Calculated properties

Formula  System  Theory  Remark  Interaction energy ΔE_int at 1.3 Å [eV]  Interaction energy ΔE_int at 1.4 Å [eV]  Interaction energy ΔE_int at 1.5 Å [eV]  Interaction energy ΔE_int at 1.6 Å [eV]  Interaction energy ΔE_int at 1.8 Å [eV]  Interaction energy ΔE_int at 2 Å [eV]
isolated neutral Zn–La diatomic system  lowest electronic state found, relative to the separate atoms  scalar-relativistic ωB97M-V  not checked against measurements  49.84  33.96  23.28  16.08  7.873  3.840
isolated neutral Cr–Xe diatomic system  lowest electronic state found, relative to the separate atoms  scalar-relativistic Hartree-Fock  not checked against measurements  59.64  41.88  29.85  21.18  10.72  5.481